Calculated properties

CCO(a) → CO(a) + C(a) on the ruthenium (0001) surface by rev-vdW-DF2 (remark: this method missed its lab check) => energy barrier for the surface reaction from the adsorbed initial state 0.38 eV
*MoOI2 → *MoI2 + *O over Mo(321) by RPBE//rev-vdW-DF2 (remark: a bond is so stretched that an adsorbate may be little more than its pieces; the barrier may be far too high, as the path may not begin at the reactant's lowest pose) => energy barrier for the surface reaction from the adsorbed initial state 0.55 eV